* YTaN2 (space group Pnma): DFT (r2SCAN) lattice parameter a 5.651 Å, length of lattice vector b 3.227 Å, c lattice constant 11.00 Å, ρ_calc 9.862 g/cm^3, average nearest-neighbor distance 2.170 Å, shortest nearest-neighbor distance 2.019 Å
* In4Bi3SbO8 (space group No. 166): DFT (r2SCAN) excess enthalpy over a mechanical mixture of R-3m InBiO2 and R-3m InSbO2 -3.652 meV atom⁻¹
* In4GaAs4Sb (space group Imm2), (010) surface, 8.6 Å film: AM05 conduction band minimum below the vacuum level 3.79 eV
* Zr3NbSe8 (space group No. 166), two-dimensional crystal, 1 ML: r2SCAN+D3(BJ) work function φ 5.23 eV
* La2Cu4AlSn3 (space group P-4m2), neutral Cu vacancy (site 2 of 3), 30-atom cell, from the pure elements: DFT (PBEsol) ΔE_f 0.70 eV
* ScZr4Cu (space group P4/mmm), (110) surface, 8.9 Å film: rMS-RPBEl work function φ 3.35 eV
* BaZrO3 (space group I4/mcm), Co substituting for Zr, 1 in 6: DFT (r2SCAN) lattice parameter a 5.902 Å, c lattice constant 8.310 Å, ⟨d⟩ from the doped site to its 6 NNs 2.013 Å, ΔV/V (per-atom volumes) -2.658 %
* BaAu3Ga2 (space group No. 191): DFT (r2SCAN) lattice parameter a 6.177 Å, c lattice constant 3.952 Å
* TiNb2Ru3(11-20) (space group No. 164), 8.8 Å thick film: HSEsol theoretical energy gap 0.00 eV
* ScZrRuIn(110) (space group No. 99), 11.4 Å thick film: DFT-LDA (remark: doubtful: it includes the strain energy of another functional's geometry) surface energy σ 1.76 J m-2
* ordered Si2.5Ge0.5C2 (space group No. 44): DFT-LDA volume 11.7 A^3/atom
* YRh2Bi2 (space group Pmmn), neutral Bi vacancy (10-fold site), 30-atom cell: DFT (PBEsol) DOS within ~0.4 eV of E_F 0.583 states/eV per atom
* ScTaRuIr (space group No. 216), point defect Hf(Ta), substitution level 1/8: DFT (r2SCAN) lattice parameter a 6.370 Å, ⟨d⟩ from the doped site to its 8 NNs 2.796 Å, ΔV/V (per-atom volumes) 0.534 %
* V3Mo5N8 (space group No. 164), point defect B(N) (next to 3 Mo and 3 V), substitution level 1/16: optB88-vdW DOS within ~0.4 eV of E_F 0.474 states/eV per atom
* Si5C (space group P2/m), neutral Si vacancy (site 3 of 5), 24-atom cell: DFT (r2SCAN) mean outward NN displacement Δr around the defect -0.393 Å, largest displacement magnitude among host-lattice atoms 1.090 Å
* ordered MoS1.75Te0.25 (space group No. 8): optB88-vdW theoretical max. energy gap near E_F 0.647 eV, theoretical energy gap between occupied and unoccupied states 0.647 eV
* NbCrTe5(010) (space group No. 11), 7.6 Å thick film: hybrid DFT (HSE06) (remark: doubtful: it includes the strain energy of another functional's geometry) surface energy σ 0.63 J m-2
* Co3Cu2Al8 (space group No. 65): PET-OMat-S (machine-learned potential) (remark: without LO-TO splitting) ω_max(Γ) 363 cm^-1
* TiNbCo2Pt2Al2 (space group No. 21): DFT (PBEsol) excess enthalpy over a mechanical mixture of I-4m2 TiCoPtAl and I-4m2 NbCoPtAl 12.07 meV atom⁻¹, ν (Hill average) 0.372, speed of sound (longitudinal, polycrystalline) 5.141 km s⁻¹, aggregate shear-wave velocity V_S 2.318 km s⁻¹, θ_D from the mean sound velocity 324.4 K
* Sn2Ge3Si7 (space group No. 6), point defect Ge(Si)^{×} (site 4 of 7), 24-atom host supercell, chemical potentials taken from the elemental phases: PET-OMat-S (machine-learned potential) ΔE_f -0.08 eV
* Ge5Te6 (space group C2/m), (110) surface, 11.6 Å film: DFT (PBEsol) (remark: doubtful: the cells may differ in a second way, such as a distortion that only some of them made, so their differences needn't come from the stated change) DOS within ~0.2 eV of E_F 0.199 states/eV per atom
* CaGa2As2O7 (space group No. 155): DFT (r2SCAN) theoretical max. energy gap near E_F 4.394 eV, theoretical energy gap between occupied and unoccupied states 4.394 eV
* CoNi2Cu2 (space group P-3m1), Mn substituting for Co, 1 in 7: hybrid DFT (HSE06) (remark: doubtful: the cells may be in different spin or electronic states, so their differences needn't come from the stated change) energy of substitution -2.98 eV
* ordered Ru2Si0.75Ge2.25 (space group No. 1): DFT (PBEsol) (remark: doubtful: the cells may differ in a second way, such as a distortion that only some of them made, so their differences needn't come from the stated change) E_form -0.46 eV/atom
* MgCr5Se8 (space group No. 216): DFT (r2SCAN) (remark: doubtful: the average over energy may be far from the value at the Fermi level itself, and can even change the other way) DOS within ~0.4 eV of E_F 0.275 states/eV per atom
* CaZnGe(11-20) (space group No. 194), 6.4 Å thick film: DFT (PBEsol) (remark: doubtful) DOS within ~0.2 eV of E_F 0.600 states/eV per atom
* sodium bifluoride(001) (space group No. 58), 5.2 Å thick film: BLYP (remark: doubtful: it includes the strain energy of another functional's geometry) surface energy σ 0.27 J m-2
* ordered Ta0.5Nb0.5W3 (space group No. 123): r2SCAN+rVV10 DOS within ~0.4 eV of E_F 0.384 states/eV per atom
* Rh2Pd (space group I4/mmm): OFR2 DOS within ~0.4 eV of E_F 1.624 states/eV per atom
* V6WO12 (space group R-3), (10-11) surface, 11.2 Å film: DFT (r2SCAN) work function φ 4.29 eV
* PbCd3Se2Te2 (space group No. 8), point defect Bi(Te) (next to 4 Cd), substitution level 1/8: DFT-LDA (remark: doubtful: it includes the strain energy of another functional's geometry) energy of substitution 1.41 eV
* HfTaS2Te2 (space group P3m1), As substituting for S (next to 3 Ta), 1 in 8: HSE06+D3(BJ) DOS within ~0.4 eV of E_F 0.348 states/eV per atom